Calculated properties

[TASK] complex of one oxygen vacancy and 2 fluorine atoms near the interface of orthorhombic-phase HfO2(100) on amorphous SiO2, located 0.7 Å inside the orthorhombic HfO2 layer from interface 1 (remark: one site in one model; includes a wider rearrangement of the stack; the same calculation in HSE06 missed its lab check): thermodynamic transition level (+1/0) with respect to the valence band maximum of orthorhombic HfO2 = 1.17 eV, thermodynamic transition level (0/-2) with respect to the valence band maximum of orthorhombic HfO2 = 5.78 eV
[HSE06] V_O near the orthorhombic HfO2(100)/amorphous Al2O3 interface, o-HfO2, 0.1 Å from interface 2, 1×Al + 2×Hf coordination (remark: one site in one model; a metastable level; includes a wider rearrangement of the stack; this method missed its lab check): thermodynamic transition level (-1/-2) with respect to the valence band maximum of orthorhombic HfO2 = 5.34 eV, (-1/-2) defect level below EC of o-HfO2 = 0.69 eV, trap energy ET − EV for the -1/-2 transition, with respect to the a-Al2O3 valence band = 4.85 eV, EC − Et (-1/-2, a-Al2O3) = 0.59 eV